Ge-alloyed polar Pca2₁ ZrO2 with Ge on 6.25% of cation sites, (001) film, ε_xx = ε_yy = +1%, single SQS cell (Zr30Ge2O64) by r2SCAN+rVV10 (remark: not checked against measurements) → mean static permittivity (at fixed strain) 28.1, static permittivity normal to the film (at fixed strain) 31.7, mean optical permittivity 4.98, static permittivity along the long axis a (at fixed strain) 20.7, static permittivity along b (at fixed strain) 31.9, static permittivity along the polar axis c (at fixed strain) 31.7
Ruddlesden-Popper Ca3Hf2O7, (001) film at +2% biaxial strain, space group Cmc21, the ideal Ruddlesden-Popper cell's axes a ≤ b, single domain at 0 K and fixed strain by LDA (remark: not checked against measurements) → mean static permittivity 24.0, static permittivity normal to the film 18.5, static permittivity along a 26.8, static permittivity along b 26.8, static permittivity along c 18.5